Computed values

formula; symmetry; theory; ΔH_f [eV/atom]
Hg4As3P5; P1; HSE06 hybrid DFT; 0.0
AuHf₄GeC₂; P-6m2, #187; r²SCAN+SOC; -0.9